Relaxed structures from a DFT study of an ordered monolayer of the amine C12H27N (R-NH2 → RNH2*, R = dodecyl) on bare rutile GeO2(110)

They can include metastable forms, forms that only their symmetry keeps from distorting, and reference structures, such as a clean host or a free molecule. Many lattices were held, and may come from another functional. Learned potentials proposed many of the starting structures, and made any amorphous part.

A slab (36 C, 32 Ge, 81 H, 3 N and 64 O atoms), relaxed in rev-vdW-DF2 with the first 48 atoms held:
216
Lattice="9.3017 6.7217 0 -3.643 5.0413 0 0 0 48" pbc="T T F"
O 0.502 4.201 1
O 2.828 5.882 1
O 5.153 7.562 1
O 7.479 9.242 1
Ge -0.661 3.361 2.066
Ge 1.665 5.041 2.066
Ge 3.99 6.722 2.066
Ge 6.316 8.402 2.066
O 0.484 1.776 2.162
O 2.809 3.457 2.162
O -1.805 4.944 2.163
O 5.135 5.137 2.162
O 0.52 6.625 2.163
O 7.46 6.818 2.162
O 2.846 8.305 2.163
O 5.171 9.986 2.163
Ge 2.324 1.68 2.459
Ge 4.649 3.361 2.459
Ge 6.975 5.041 2.459
Ge 9.3 6.722 2.459
O 0.502 4.2 3.44
O 2.827 5.881 3.44
O 5.153 7.561 3.44
O 7.478 9.242 3.44
O 2.323 1.68 4.256
O 4.649 3.361 4.256
O 6.974 5.041 4.256
O 9.299 6.722 4.256
Ge 0.501 4.2 5.282
Ge 2.827 5.881 5.282
Ge 5.152 7.561 5.282
Ge 7.478 9.242 5.282
O 0.053 2.372 5.391
O 2.378 4.053 5.391
O -1.375 4.349 5.39
O 4.704 5.733 5.391
O 0.95 6.029 5.39
O 7.029 7.413 5.391
O 3.276 7.71 5.39
O 5.601 9.39 5.39
Ge 1.161 0.84 5.512
Ge 3.486 2.52 5.512
Ge 5.811 4.201 5.512
Ge 8.137 5.881 5.512
O 2.323 1.68 6.677
O 4.649 3.36 6.677
O 6.974 5.041 6.677
O 9.3 6.721 6.677
O 0.5 4.203 7.282
O 2.827 5.885 7.284
O 5.151 7.565 7.283
O 7.474 9.243 7.285
Ge -0.649 3.37 8.474
Ge 1.652 5.032 8.474
Ge 4.007 6.737 8.483
Ge 6.296 8.391 8.485
O 0.453 1.825 8.574
O 2.772 3.501 8.573
O -1.773 4.9 8.58
O 5.101 5.186 8.571
O 0.551 6.579 8.577
O 7.425 6.864 8.572
O 2.88 8.265 8.581
O 5.199 9.941 8.584
Ge 2.322 1.68 8.679
Ge 4.648 3.363 8.656
Ge 6.972 5.045 8.683
Ge 9.297 6.723 8.668
O -1.821 2.519 9.695
O 2.827 5.881 9.693
O 0.5 4.203 9.786
O 5.156 7.555 9.794
O 4.643 3.368 10.533
O 9.289 6.734 10.548
O 2.321 1.679 10.559
O 6.96 5.062 10.564
Ge 2.826 5.891 11.472
Ge 7.47 9.247 11.474
Ge 0.496 4.204 11.735
O -0.018 2.387 11.804
O 2.39 4.12 11.784
O -1.378 4.306 11.813
O 4.642 5.753 11.843
O 0.999 6.018 11.825
O 7.026 7.476 11.836
Ge 5.149 7.571 11.788
O 3.259 7.66 11.773
O 5.652 9.393 11.767
Ge 1.136 0.838 11.89
Ge 3.49 2.53 11.868
Ge 5.799 4.202 11.868
Ge 8.14 5.894 11.904
O 2.288 1.734 13.02
O 1.013 8.384 13.021
O 3.335 10.055 13.035
O 5.66 11.757 13.054
H 1.296 3.21 13.85
N 0.704 4.069 13.813
N 4.983 7.729 13.836
H 4.202 8.412 13.895
H -1.382 3.924 14.117
H 1.294 4.868 14.078
H 6.307 9.295 14.237
H 4.678 6.812 14.256
H 7.022 7.656 14.382
H 4.599 4.422 14.497
C 6.136 8.271 14.608
C -0.472 3.986 14.731
H -0.583 6.109 15.004
H -0.389 3.054 15.318
N 4.541 5.115 15.266
C -0.593 5.206 15.639
H 5.494 5.2 15.637
H -2.739 5.046 15.717
H 2.766 4.149 15.809
C 5.889 8.318 16.117
H 4.722 10.15 16.105
H 3.747 8.671 16.161
C 3.632 4.621 16.311
H 0.271 5.258 16.326
C -1.899 5.15 16.432
H 5.797 7.291 16.513
H 2.627 6.501 16.599
H 6.799 8.744 16.581
C 4.672 9.138 16.554
H 1.324 2.219 16.707
H 4.088 3.817 16.93
H -1.907 4.236 17.06
C 3.139 5.741 17.222
C 1.486 1.319 17.332
H 8.712 7.511 17.626
H 4.012 6.249 17.674
H 1.384 4.661 17.893
H -1.263 6.576 17.948
H 6.883 5.92 18.131
C 4.559 9.244 18.077
H 2.406 9.397 18.126
C 0.281 1.084 18.245
C 2.204 5.262 18.329
H -0.457 3.108 18.516
H 1.137 7.138 18.452
H 4.598 8.228 18.517
H 5.442 9.781 18.476
C 3.279 9.935 18.546
H -3.145 5.249 18.888
H 2.745 4.572 19.004
C -0.118 2.257 19.14
C 1.61 6.412 19.143
H 7.22 8.176 19.565
H 0.767 2.623 19.697
H -0.248 5.433 19.662
H 2.426 6.962 19.65
H 4.618 5.012 20.046
C -1.22 1.868 20.127
C 6.775 4.96 20.068
H 5.374 6.61 20.102
C 0.579 5.961 20.176
H 3.234 2.839 20.329
H -2.127 3.817 20.407
H 7.618 5.533 20.499
C 5.449 5.581 20.507
H 3.21 8.979 20.486
H 8.452 7.761 20.762
H 1.037 5.213 20.852
C -1.71 3 21.029
C 0.011 7.11 21.008
H -1.912 6.216 21.439
H 5.693 8.791 21.48
H -0.852 3.44 21.572
H 0.835 7.605 21.557
H 3.082 5.623 21.939
C 5.242 5.623 22.021
C -1.068 6.669 21.995
H 3.805 7.237 21.999
C 6.536 9.253 22.031
H 1.669 3.577 22.239
H 5.559 11.164 22.326
H 5.327 4.597 22.431
C 3.889 6.213 22.416
H 6.053 6.209 22.49
H -0.666 5.861 22.638
H 6.967 8.446 22.656
C 2.056 2.759 22.879
C 5.997 10.354 22.943
H 0.112 1.893 23.283
H 2.901 3.193 23.449
H 4.115 9.386 23.361
H -2.468 4.098 23.498
H 1.486 6.287 23.829
H 2.223 7.892 23.808
C 0.961 2.321 23.852
C 3.644 6.272 23.924
C 4.945 9.846 23.93
H 0.067 4.273 24.113
H 7.595 6.719 24.271
C 2.292 6.894 24.28
H 3.703 5.251 24.351
H 4.455 6.851 24.407
H 1.345 1.497 24.484
H 5.385 9.034 24.539
C 0.457 3.451 24.747
C 8.039 5.892 24.852
H -1.478 2.587 25.176
H 1.31 3.881 25.307
H 7.256 5.499 25.521
H 5.192 11.363 25.48
C -0.628 3.023 25.735
C 2.059 7.03 25.784
H -1.525 4.995 25.991
H 1.068 7.459 26.003
H 2.818 7.684 26.243
H 2.118 6.051 26.287
H -0.238 2.21 26.375
C -1.121 4.175 26.609
H -0.3 4.594 27.214
H -1.916 3.854 27.299

A slab (36 C, 32 Ge, 81 H, 3 N and 64 O atoms), relaxed in rev-vdW-DF2 with the first 48 atoms held:
216
Lattice="4.6508 3.3609 0 -7.286 10.0826 0 0 0 48" pbc="T T F"
O 0.502 4.201 1
O 2.828 5.882 1
O -3.141 9.242 1
O -0.815 10.923 1
Ge -0.66 3.361 2.066
Ge 1.665 5.041 2.066
Ge -4.303 8.402 2.066
Ge -1.978 10.083 2.066
O 0.484 1.776 2.162
O 2.809 3.457 2.162
O -1.805 4.944 2.163
O 0.52 6.625 2.163
O -3.159 6.818 2.162
O -0.833 8.498 2.162
O -5.448 9.986 2.163
O -3.123 11.666 2.163
Ge 2.324 1.68 2.459
Ge 4.649 3.361 2.459
Ge -1.319 6.722 2.459
Ge 1.006 8.402 2.459
O 0.502 4.2 3.44
O 2.827 5.881 3.44
O -3.141 9.242 3.44
O -0.816 10.922 3.44
O 2.323 1.68 4.256
O 4.649 3.361 4.256
O -1.32 6.722 4.256
O 1.006 8.402 4.256
Ge 0.502 4.2 5.282
Ge 2.827 5.881 5.282
Ge -3.141 9.242 5.282
Ge -0.816 10.922 5.282
O 0.053 2.372 5.391
O 2.378 4.053 5.391
O -1.375 4.349 5.39
O 0.95 6.029 5.39
O -3.59 7.413 5.391
O -1.264 9.094 5.391
O -5.018 9.39 5.39
O -2.693 11.07 5.39
Ge 1.161 0.84 5.512
Ge 3.486 2.52 5.512
Ge -2.482 5.881 5.512
Ge -0.157 7.562 5.512
O 2.323 1.68 6.677
O 4.649 3.36 6.677
O -1.32 6.721 6.677
O 1.006 8.402 6.677
O 0.494 4.21 7.289
O 2.819 5.892 7.29
O -3.153 9.259 7.276
O -0.827 10.938 7.28
Ge -0.651 3.379 8.489
Ge 1.643 5.035 8.487
O -3.198 6.874 8.549
Ge -4.321 8.4 8.468
Ge -1.969 10.098 8.468
O 0.446 1.827 8.561
O 2.772 3.507 8.559
O -1.778 4.906 8.595
O 0.548 6.588 8.596
O -0.873 8.554 8.55
O -5.422 9.947 8.601
O -3.095 11.628 8.603
Ge 2.312 1.694 8.673
Ge 4.64 3.371 8.674
Ge -1.325 6.73 8.672
Ge 0.997 8.416 8.667
O 2.84 5.859 9.703
O -3.135 9.234 9.681
O 0.508 4.191 9.804
O -5.462 7.559 9.78
O -3.686 5.113 10.54
O -1.343 6.765 10.546
O 2.27 1.746 10.555
O 4.61 3.407 10.565
Ge 2.807 5.898 11.482
Ge -3.158 9.271 11.457
O -1.414 4.322 11.73
O -4.982 9.412 11.742
Ge -0.832 10.943 11.721
Ge 0.466 4.228 11.805
O 0.993 6.056 11.76
O -1.342 9.14 11.823
O -2.728 11.04 11.751
Ge 1.137 0.865 11.889
O -0.038 2.406 11.899
Ge 3.456 2.539 11.886
O 2.361 4.139 11.903
Ge -2.491 5.915 11.883
O -3.592 7.515 11.853
Ge -0.163 7.609 11.871
O 2.297 1.694 13.037
O -3.674 5.107 13.023
O -1.279 6.712 13.021
O -2.599 13.377 13.047
N 0.32 4.508 13.838
H 0.062 5.513 13.817
N -5.579 7.82 13.767
H -6.206 8.663 13.802
H -4.635 8.114 14.043
H -1.456 3.344 14.062
H -2.287 9.643 14.225
H 1.262 4.362 14.292
C -0.693 3.822 14.695
H -0.615 9.34 14.729
C -1.4 10.112 14.682
H 2.363 2.552 14.847
H 3.534 3.679 14.935
H -1.991 5.505 15.027
H -0.171 3.023 15.245
N 2.603 3.443 15.305
C -1.395 4.806 15.639
H -2.604 11.405 15.896
H 0.282 6.153 15.954
C -1.775 10.686 16.045
H -4.744 8.715 16.131
H -2.117 4.232 16.249
C -0.459 5.593 16.559
H -2.182 9.868 16.667
C 2.588 3.378 16.769
H 2.585 5.512 16.835
H -1.771 7.294 16.839
C -5.288 8.021 16.803
H -0.467 1.434 17.074
H 1.544 3.225 17.102
H -4.546 7.273 17.143
H 3.171 2.526 17.184
H 0.121 4.893 17.191
C 3.113 4.687 17.345
C -1.191 6.587 17.464
H -6.546 9.572 17.596
H 0.474 7.939 17.757
C -5.82 8.833 17.985
H -1.932 6.043 18.084
H -4.113 10.158 18.109
C -0.239 7.362 18.38
H -1.733 3.647 18.73
H -1.746 11.53 18.656
H -1.544 9.044 18.802
C -4.757 9.573 18.795
C 2.955 4.854 18.854
H 0.373 6.64 18.956
H -0.133 2.975 19.062
H 1.888 4.732 19.128
H 1.286 1.181 19.294
C -1.207 2.867 19.315
H -4.092 8.846 19.3
H 3.504 4.057 19.393
C -0.935 8.308 19.361
H -3.89 6.261 19.659
C -5.378 10.517 19.825
H -1.65 7.731 19.98
H -3.658 11.807 20.064
C 0.042 9.048 20.278
H -6.075 9.946 20.469
H -1.466 5.301 20.591
H -1.238 10.739 20.721
C -4.366 11.247 20.706
C -1.403 3.149 20.802
H 0.646 8.306 20.836
H 0.143 4.657 20.943
H 1.671 2.878 21.127
H 2.175 6.399 21.058
C -0.929 4.547 21.2
C -0.634 9.993 21.273
H -3.757 10.508 21.26
H -0.865 2.39 21.402
H -3.561 7.905 21.567
C 2.259 2.128 21.692
H -1.352 9.42 21.891
H 3.976 3.406 21.994
C -4.297 7.357 22.189
H 1.527 1.569 22.308
H -1.186 7.013 22.464
C 3.244 2.848 22.611
H -5.537 9.087 22.594
C -1.127 4.861 22.681
H 0.422 6.366 22.818
H -3.717 6.608 22.761
H -2.201 4.756 22.934
H 1.985 4.562 23.011
C -0.651 6.258 23.074
C -4.955 8.337 23.162
H -3.454 12.186 23.18
H -0.595 4.107 23.292
H -3.212 9.583 23.426
C 2.568 3.815 23.584
H -1.039 11.157 23.791
H -0.364 1.725 23.88
C -3.945 9.05 24.062
H 1.832 3.262 24.202
H -0.919 8.718 24.32
C 3.552 4.54 24.502
H -5.159 10.811 24.505
C -0.852 6.57 24.556
H -3.368 8.294 24.625
H 0.684 8.088 24.716
H -1.924 6.451 24.81
H 2.307 6.282 24.913
C -0.393 7.974 24.948
C -4.584 10.037 25.038
H 4.133 3.793 25.074
H -0.313 5.82 25.165
C 2.873 5.514 25.464
H -5.279 9.524 25.724
H -3.824 10.546 25.654
H -1.045 2.672 26.103
H 2.166 4.987 26.126
H -0.776 10.466 26.195
C -0.628 8.304 26.422
H -3.787 6.529 26.576
H -1.698 8.162 26.66
C -0.208 9.727 26.785
H -0.077 7.578 27.05
H -0.378 9.946 27.85

A slab (36 C, 32 Ge, 81 H, 3 N and 64 O atoms), relaxed in rev-vdW-DF2 with the first 48 atoms held:
216
Lattice="1.0078 8.4022 0 -8.2938 1.6804 0 0 0 48" pbc="T T F"
O -4.149 0.84 1
O -1.823 2.521 1
O 0.502 4.201 1
O -5.466 7.562 1
Ge -2.986 1.681 2.066
Ge -0.66 3.361 2.066
Ge -6.629 6.722 2.066
Ge -4.303 8.402 2.066
O -6.456 1.584 2.163
O -4.131 3.264 2.163
O -7.81 3.457 2.162
O -1.805 4.944 2.163
O -5.484 5.137 2.162
O 0.52 6.625 2.163
O -3.159 6.818 2.162
O -0.833 8.498 2.162
Ge -0.002 0 2.459
Ge -5.97 3.361 2.459
Ge -3.645 5.041 2.459
Ge -1.319 6.722 2.459
O -1.823 2.52 3.44
O 0.502 4.2 3.44
O -5.466 7.561 3.44
O -3.141 9.242 3.44
O -0.002 0 4.256
O -5.971 3.361 4.256
O -3.645 5.041 4.256
O -1.32 6.722 4.256
Ge -1.824 2.52 5.282
Ge 0.501 4.2 5.282
Ge -5.467 7.561 5.282
Ge -3.141 9.242 5.282
O -2.272 0.692 5.391
O 0.053 2.372 5.391
O -3.701 2.668 5.39
O -1.375 4.349 5.39
O -5.915 5.733 5.391
O -3.59 7.413 5.391
O -7.344 7.71 5.39
O -5.018 9.39 5.39
Ge -7.133 2.52 5.512
Ge -4.808 4.201 5.512
Ge -2.482 5.881 5.512
Ge -0.157 7.562 5.512
O -5.971 3.36 6.677
O -3.645 5.041 6.677
O -1.32 6.721 6.677
O 1.006 8.402 6.677
O -4.161 0.858 7.28
O -1.832 2.539 7.288
O 0.486 4.216 7.285
O -5.481 7.575 7.28
Ge -3.003 1.679 8.475
Ge -0.65 3.379 8.491
O -7.846 3.512 8.55
O -5.528 5.187 8.547
Ge -6.655 6.714 8.48
Ge -4.297 8.418 8.469
O -0.877 8.551 8.547
O -6.429 1.545 8.604
O -4.105 3.226 8.602
O -1.78 4.908 8.602
O 0.545 6.588 8.6
O -3.197 6.875 8.55
Ge -0.014 0.014 8.663
Ge -5.98 3.372 8.68
Ge -3.657 5.054 8.659
Ge -1.328 6.733 8.679
O -1.81 2.502 9.705
O -5.459 7.537 9.686
O -7.789 5.873 9.8
O -3.13 9.236 9.779
O -0.062 0.075 10.541
O -3.695 5.103 10.538
O -6.016 3.425 10.561
O -1.357 6.775 10.556
Ge -1.837 2.543 11.488
Ge -5.49 7.577 11.461
Ge -4.183 0.874 11.722
O -3.665 2.694 11.746
O -7.316 7.732 11.745
O -5.056 9.366 11.683
Ge 0.466 4.232 11.796
O -1.414 4.324 11.759
O -3.672 7.463 11.825
O -2.296 0.788 11.895
O -0.024 2.418 11.907
Ge -7.16 2.533 11.881
Ge -4.82 4.239 11.879
O -5.944 5.823 11.902
Ge -2.517 5.913 11.872
Ge -0.173 7.602 11.89
O -5.937 3.32 13.021
O -3.658 5.06 13.03
O -1.342 6.745 13.019
O -7.267 10.054 13.037
N -4.349 1.064 13.792
H -4.703 2.042 13.861
N 0.356 4.503 13.862
H -7.348 7.018 13.979
H -5.267 8.708 14.011
H -0.6 4.848 14.085
H -3.401 0.993 14.184
H -3.953 7.525 14.334
H -0.26 1.602 14.5
C -4.285 8.563 14.494
H -6.619 4.708 14.62
C -7.566 5.187 14.913
H -2.942 5.247 14.878
H -1.349 2.93 15.018
C -0.358 2.463 15.181
H -1.795 6.333 15.306
N -2.178 5.414 15.551
H -7.405 5.768 15.837
H -6.493 8.15 16.019
C -4.453 8.849 15.981
H -5.746 1.505 16.139
H -5.277 6.876 16.233
C -5.535 7.914 16.526
H -3.499 8.681 16.516
H -2.265 1.148 16.613
C -0.275 2.008 16.641
H -4.486 4.278 16.616
H 0.042 8.347 16.597
H -3.066 3.247 16.885
H -7.54 3.338 16.862
C -2.641 5.367 16.94
C -1.268 0.915 17.041
C -3.559 4.18 17.218
H -0.438 2.89 17.292
H -3.175 6.292 17.252
H -1.759 5.291 17.605
H 0.577 5.379 17.965
C -5.749 7.956 18.035
H -6.396 5.899 18.143
H -6.095 8.961 18.343
C -6.751 6.893 18.484
H -2.306 8.186 18.514
C -1.401 0.794 18.562
H -5.815 3.08 18.565
H -4.783 7.791 18.552
C -3.901 4.092 18.707
H -0.923 7.104 18.7
H -4.435 1.99 18.771
H -0.398 0.639 19.005
H -1.758 1.763 18.964
H -4.334 5.056 19.038
C -1.328 8.081 19.025
C -4.851 2.962 19.101
H -2.959 3.978 19.282
H -0.634 4.204 19.871
H -7.576 4.757 20.011
C -6.991 6.839 19.99
H -7.378 7.815 20.344
C 0.334 4.046 20.387
H -6.024 6.689 20.511
H -3.453 7.013 20.464
C -1.559 8.059 20.537
H -7.022 1.923 20.558
C -5.103 2.927 20.609
H -2.054 5.955 20.682
H -4.634 9.236 20.751
H -2.988 0.629 20.858
H -5.508 3.906 20.933
C -2.482 6.928 20.993
C -6.044 1.815 21.07
H -4.133 2.819 21.134
H -0.585 7.968 21.056
H -1.842 2.995 21.747
H -0.492 1.862 21.868
C 0.094 3.944 21.891
C -0.875 2.824 22.263
H -0.291 4.91 22.273
H -7.232 5.461 22.407
H -4.632 5.877 22.432
C -2.733 6.916 22.501
C -6.266 1.804 22.583
H -7.179 9.212 22.567
H -3.238 4.814 22.664
H -5.801 8.116 22.709
H -3.157 7.891 22.811
H -6.668 2.785 22.903
C -3.662 5.793 22.963
H -1.764 6.826 23.032
H -5.288 1.7 23.093
C -6.191 9.094 23.055
H -3.056 1.754 23.579
H -1.714 0.617 23.698
C -1.123 2.692 23.765
C -2.101 1.569 24.107
H -1.505 3.652 24.164
H -0.16 2.512 24.284
H -5.842 4.783 24.44
C -3.912 5.8 24.472
H -0.031 6.419 24.583
H -6.969 6.968 24.6
C -6.381 9.049 24.571
H -4.457 3.695 24.673
H -4.322 6.785 24.766
H -7.774 1.622 24.927
C -4.857 4.69 24.93
H -2.943 5.706 24.999
C -7.321 7.93 25.021
H -5.394 8.918 25.057
C -2.361 1.416 25.605
H -2.07 9.006 25.81
H -2.771 2.344 26.035
H -5.022 4.716 26.018
H -1.429 1.184 26.147
C -7.449 7.796 26.538
H 0.269 4.011 26.565
H -1.106 5.137 26.556
C -0.089 4.979 26.953
H 0.482 7.071 26.96
H -6.446 7.631 26.972
H -0.167 4.894 28.047

A slab (24 C, 24 Ge, 54 H, 2 N and 48 O atoms), relaxed in rev-vdW-DF2 with the first 36 atoms held:
152
Lattice="-8.2938 1.6804 0 1.3176 -6.7217 0 0 0 48" pbc="T T F"
O -0.506 -4.201 1
O -6.474 -0.84 1
O -4.149 0.84 1
Ge -1.668 -5.041 2.066
Ge 0.657 -3.361 2.066
Ge -5.311 0 2.066
O -5.138 -5.138 2.163
O -2.813 -3.458 2.163
O -6.492 -3.265 2.162
O -0.488 -1.777 2.163
O -4.167 -1.585 2.162
O -1.841 0.096 2.162
Ge -4.652 -3.361 2.459
Ge -2.327 -1.681 2.459
Ge -0.002 0 2.459
O -0.506 -4.202 3.44
O -6.474 -0.841 3.44
O -4.149 0.84 3.44
O -4.653 -3.361 4.256
O -2.328 -1.681 4.256
O -0.002 0 4.256
Ge -0.506 -4.202 5.282
Ge -6.475 -0.841 5.282
Ge -4.149 0.84 5.282
O -0.955 -6.03 5.391
O -2.383 -4.053 5.39
O -6.923 -2.669 5.391
O -0.058 -2.373 5.39
O -4.598 -0.989 5.391
O -6.026 0.988 5.39
Ge -5.816 -4.201 5.512
Ge -3.49 -2.521 5.512
Ge -1.165 -0.841 5.512
O -4.653 -3.361 6.677
O -2.328 -1.681 6.677
O -0.002 -0.001 6.677
O -0.496 -4.216 7.261
O -6.443 -0.841 7.298
O -4.157 0.809 7.299
Ge -1.683 -5.062 8.446
Ge -7.614 -1.675 8.447
O -2.777 -3.512 8.548
O -0.448 -1.832 8.542
O -5.099 -5.19 8.56
O -6.52 -3.227 8.598
O -4.194 -1.549 8.613
Ge -5.306 -0.008 8.557
O -1.869 0.134 8.594
Ge -4.644 -3.375 8.673
Ge -2.319 -1.692 8.663
Ge -8.285 1.664 8.666
O -0.523 -4.185 9.655
O -2.825 -5.857 9.791
O -6.494 -0.841 9.789
O -2.286 -1.728 10.544
O -8.243 1.603 10.542
O -4.608 -3.429 10.556
Ge -0.49 -4.226 11.425
O -0.908 -6.001 11.705
O -6.969 -2.713 11.702
O -4.593 -0.995 11.721
Ge -6.467 -0.891 11.709
Ge -4.115 0.813 11.714
O -0.051 -2.468 11.808
Ge -5.8 -4.246 11.876
O -2.295 -4.088 11.869
Ge -3.47 -2.538 11.855
Ge -1.135 -0.87 11.876
O -5.971 0.927 11.901
O -4.673 -3.325 13.026
O -2.35 -1.65 13.031
O -8.274 1.638 13.035
H -5.587 -1.81 13.841
N -6.401 -1.16 13.782
N -3.74 0.707 13.827
H -1.524 -5.522 13.886
H -3.465 -0.293 13.932
H -0.187 -3.138 14.045
H -6.173 -0.24 14.169
H -4.303 -5.23 14.395
H 0.867 -4.525 14.494
C -7.542 -1.748 14.544
H -2.726 -3.421 14.73
C -3.339 -5.48 14.871
C -2.824 -4.198 15.509
H -0.82 -1.447 15.598
H -4.811 0.472 15.649
H -7.5 0.905 15.576
H -1.82 -4.375 15.941
C -7.592 -1.245 15.988
C 0.156 -1.498 16.118
H -4.067 -1.634 16.201
H -4.824 -3.901 16.274
H -6.589 -1.328 16.452
C -3.782 -3.735 16.609
H 0.052 -3.606 16.565
C -3.627 -2.264 17
H -2.557 -1.992 17.038
H -0.21 -6.294 17.186
H -6.864 -3.962 17.27
H -3.644 -4.368 17.506
C -0.002 -1.061 17.574
C 0.746 -6.373 17.743
H -5.158 -0.018 17.934
H -0.655 -1.782 18.105
H -7.316 0.563 18.09
C -4.275 -1.947 18.349
H -5.273 -2.426 18.405
H -3.465 0.063 18.435
C -4.423 -0.454 18.639
H -0.908 -4.403 18.853
H -7.526 -2.178 18.985
H -3.674 -2.421 19.149
C 0.522 -5.996 19.21
C 0.032 -4.563 19.42
H -4.635 -5.056 19.69
H -1.517 0.019 19.664
H -6.826 -4.457 19.768
H -2.923 -4.809 20.041
C -4.86 -0.161 20.075
C -3.809 -5.402 20.342
H -5.771 -0.747 20.31
H -1.544 -2.546 20.524
H 0.154 -2.08 20.641
H -4.08 -0.527 20.771
C -0.193 -4.199 20.89
C -0.611 -2.743 21.091
H -0.958 -4.87 21.328
H -5.308 -3.307 21.385
H 0.737 -4.393 21.459
H -3.603 -2.999 21.723
C -4.154 -5.091 21.798
C -4.468 -3.614 22.039
H -6.338 1.015 22.111
H -2.157 -0.698 22.187
H -0.454 -0.244 22.239
H -3.313 -5.4 22.45
C -0.813 -2.35 22.554
C -1.211 -0.884 22.73
H -1.584 -3.001 23.013
H 0.119 -2.544 23.119
H -5.975 -1.491 23.081
H -4.267 -1.177 23.446
C -4.815 -3.29 23.492
C -5.129 -1.811 23.711
H -5.68 -3.905 23.805
H -3.974 -3.595 24.144
C -1.362 -0.468 24.192
H -0.334 -6.131 24.285
H -2.13 -1.072 24.702
H -0.416 -0.606 24.741
H -5.392 -1.598 24.759

A slab (24 C, 24 Ge, 54 H, 2 N and 48 O atoms), relaxed in rev-vdW-DF2 with the first 36 atoms held:
152
Lattice="6.9763 5.0413 0 -3.643 5.0413 0 0 0 48" pbc="T T F"
O 0.502 4.201 1
O 2.828 5.882 1
O 5.153 7.562 1
Ge -0.66 3.361 2.066
Ge 1.665 5.041 2.066
Ge 3.99 6.722 2.066
O 0.484 1.776 2.162
O 2.809 3.457 2.162
O -1.805 4.944 2.163
O 5.135 5.137 2.162
O 0.52 6.625 2.163
O 2.846 8.305 2.163
Ge 2.324 1.68 2.459
Ge 4.649 3.361 2.459
Ge 6.975 5.041 2.459
O 0.502 4.2 3.44
O 2.827 5.881 3.44
O 5.153 7.561 3.44
O 2.323 1.68 4.256
O 4.649 3.361 4.256
O 6.974 5.041 4.256
Ge 0.502 4.2 5.282
Ge 2.827 5.881 5.282
Ge 5.152 7.561 5.282
O 0.053 2.372 5.391
O 2.378 4.053 5.391
O -1.375 4.349 5.39
O 4.704 5.733 5.391
O 0.95 6.029 5.39
O 3.276 7.71 5.39
Ge 1.161 0.84 5.512
Ge 3.486 2.52 5.512
Ge 5.811 4.201 5.512
O 2.323 1.68 6.677
O 4.649 3.36 6.677
O 6.974 5.041 6.677
O -1.817 2.554 7.299
O 0.468 4.204 7.298
O 2.815 5.898 7.262
Ge 1.639 5.036 8.447
Ge 4.003 6.744 8.448
O 2.766 3.51 8.54
O 5.098 5.195 8.536
O 0.444 1.831 8.565
Ge -0.669 3.369 8.556
O -1.783 4.911 8.619
O 0.546 6.588 8.598
O 2.873 8.27 8.598
Ge 2.313 1.695 8.674
Ge 4.638 3.377 8.66
Ge 6.962 5.056 8.673
O 2.845 5.863 9.656
O 0.52 4.199 9.786
O 5.147 7.539 9.794
O 4.596 3.442 10.535
O 2.28 1.753 10.556
O 6.909 5.107 10.556
Ge 2.81 5.906 11.426
Ge 0.485 4.262 11.703
O -1.39 4.365 11.724
O 0.989 6.078 11.671
Ge 5.116 7.596 11.717
O 3.228 7.686 11.71
O 2.36 4.149 11.82
Ge 1.13 0.879 11.856
O 0.001 2.443 11.908
Ge 3.472 2.566 11.878
Ge 5.772 4.225 11.877
O 4.612 5.781 11.873
O 4.644 3.365 13.042
O -1.315 6.718 13.032
O 3.341 10.061 13.026
N 0.419 4.566 13.765
H -0.427 5.173 13.83
N 4.753 7.685 13.846
H 3.878 7.154 13.911
H -2.528 3.633 13.951
H 2.483 4.88 14.104
H 0.253 3.646 14.184
H 1.421 6.33 14.282
H -0.316 1.904 14.375
C 1.521 5.253 14.497
H 4.984 5.153 14.809
C -1.269 2.145 14.877
H -1.101 2.938 15.63
C 5.243 5.91 15.572
H 1.604 2.8 15.721
H -3.363 5.204 15.823
C 1.448 4.963 15.995
H 3.11 3.6 16.129
H 4.338 6.115 16.178
H 0.399 5.055 16.34
C 2.028 3.596 16.365
C 6.367 5.374 16.462
H 2.005 5.75 16.535
H 2.096 8.344 16.483
H -0.317 1.11 17.198
C 2.386 9.127 17.212
H 4.425 8.427 17.42
H -1.375 6.172 17.59
C 1.818 3.233 17.833
H 5.143 4.252 17.856
H 0.735 3.109 18.036
H 0.009 7.162 18.073
C 3.553 8.636 18.073
C 2.568 1.97 18.249
H 2.903 6.576 18.245
H 2.142 4.076 18.474
H -3.103 4.412 18.748
C 3.242 7.394 18.909
H 5.294 6.716 19.065
H -0.638 4.57 19.479
H 2.39 7.61 19.584
C -1.3 6.619 19.708
C 4.432 6.903 19.737
H 3.844 4.823 19.843
H 1.27 1.346 19.866
H 0.622 5.681 20.022
C -0.449 5.431 20.151
H 2.557 2.447 20.361
H 4.754 7.707 20.425
C 4.137 5.634 20.538
H 6.193 4.992 20.734
H 3.258 5.806 21.19
H 0.067 3.005 21.335
C 5.315 5.162 21.39
H 1.016 8.141 21.501
C -0.706 5.008 21.596
H -1.772 4.732 21.71
C 0.172 3.844 22.05
H 1.237 4.145 21.999
H 5.611 5.97 22.087
C 5.028 3.889 22.187
H 3.41 8.189 22.217
H -0.548 5.873 22.269
H 4.202 4.079 22.901
C 2.605 8.403 22.945
H 0.76 1.413 23.147
H 1.916 6.338 23.135
H -1.205 3.002 23.49
C -0.151 3.345 23.458
H 2.999 9.197 23.606
C 2.315 7.149 23.769
C 0.767 2.21 23.913
H 1.809 2.581 23.949
H -0.086 4.186 24.177
H 3.224 6.773 24.264
H 1.568 7.353 24.553
H -0.643 1.2 25.236
C 0.377 1.62 25.267
H 1.062 0.812 25.57
H 0.394 2.387 26.058
